Computed values

Oxygen-site fluorine paired with zirconium-site lanthanum (F_O–La_Zr) in monoclinic zirconia in P2_1/c was studied in DFT (r2SCAN), where its pairing energy for F_O^+1 + La_Zr^0 -> (F_O–La_Zr)^+1 (isolated defects minus complex) equals 0.26 eV and its pairing energy for F_O^+1 + La_Zr^-1 -> (F_O–La_Zr)^0 (isolated defects minus complex) equals 0.44 eV.
Within r²SCAN+rVV10 with HSE06 band edges, tin-site nickel (Ni_Sn) in Ag2CdSnSeS3 in Cm (Δμ at the growth limit of lowest defect ΔHf) (remark: further charges may be stable) is found to have a formation energy in the +2 charge state with the Fermi level at the valence band maximum of 1.89 eV, a formation energy in the -1 charge state with the Fermi level at the valence band maximum of 2.34 eV and a formation energy in the -2 charge state with the Fermi level at the valence band maximum of 3.61 eV.
Within DD-RSH-CAM, a hydrogen interstitial defect (H_i) in Hf3SnO8 in P2 is found to have a (-1/+1) level relative to the valence band maximum of 5.69 eV and a (-1/+1) level's depth below the conduction band minimum of 1.12 eV.
The (0001) surface of Zr6N in P-31m (ending in 3 Zr over N) was studied in DFT (r2SCAN), where its surface formation energy equals 1.86 J/m^2.
Within r²SCAN with HSE06 band edges, B vacancy in PrBO3 in Pnma (remark: 4f levels left out) is found to have a (-3/-2) level relative to the valence band maximum of 2.94 eV and a (-3/-2) level's depth below the conduction band minimum of 3.40 eV.
Hafnium-site scandium paired with hafnium-site scandium (Sc_Hf–Sc_Hf) in HZO in Pc (modeled as an ordered alloy) was studied in hybrid DFT (HSE06) (remark: the host may rearrange around Sc_Hf–Sc_Hf(+1)), where its (0/+1) level relative to the valence band maximum equals 0.52 eV and its donor ionization energy (0/+1) equals 5.06 eV.
The (010) facet of MgSnAsP in Cc (Mg termination above SnAsP) was studied in r²SCAN+rVV10, where its surface formation energy equals 0.85 J/m^2.
Carbon-site nitrogen (N_C) in Al4C2SeS in I-4 (position 2a, x/a = 0, y/b = 0, z/c = 0) was studied in r²SCAN with HSE06 band edges, where its (0/+1) level relative to the valence band maximum equals 2.24 eV and its donor ionization energy (0/+1) equals 0.04 eV.
The (10-10) facet of SmAgSi in P-62m (half a layer of SmAgSi termination above Ag) was studied in DFT (r2SCAN), where its surface formation energy equals 1.41 J/m^2.
Within r²SCAN with HSE06 band edges, a nitrogen-on-boron antisite defect (N_B) in Al7BN8 in Cm is found to have an unpaired electron count at charge +2 of 0.00, an unpaired electron count at charge +1 of 1, an unpaired electron count at charge 0 of 0.00, an unpaired electron count at charge -1 of 1 and an unpaired electron count at charge -2 of 0.00.
Within DFT (r2SCAN), the (001) facet of CaLaCo2Ge4 in Amm2 (Ge termination above Ca) is found to have an electron work function of 4.49 eV.
Within DFT (r2SCAN), the (111) facet of In5S8 in F-43m (half a layer of In termination above 3 S and, on the other side, half a layer of In termination above In and 4 S) is found to have a mean surface energy γ of 0.20 J/m^2 and an isotropic part of the mean tensile surface stress of -0.2 N/m.